Simulation summary

crystal & case & functional & remark & result \\
\hline
SiO2 (amorphous, 4.1 surface OH per nm²) & O atom (in a molecule with no bond to the surface; bonded to C; accepting 2 H bonds from O) of intact adsorbed HCHO, adsorption density 0.69 nm⁻² & r2SCAN+rVV10 & one small patch, and a learned potential made the glass; the surface is metastable, as it has a lower form; at best metastable, as a reacted form is lower & bond length O-C 1.21 Å; shortest hydrogen-bond length from H to its acceptor (accepted from O) 1.84 Å; height above the adsorbate-free surface's top heavy atom -0.5 Å \\
Si(100)-(2×1), with one H on each dimer atom & O atom (in C2HCoO2; bonded to C; one of 2 alike) of the adsorbed product of the step Si-H* + CoCp(CO)2 → Si-Co(CO)2* + CpH, coverage 0.85 per nm² & r2SCAN+rVV10 & the product may have lower forms & bond length O-C 1.15 Å; height above the adsorbate-free surface's top heavy atom 3.1 Å \\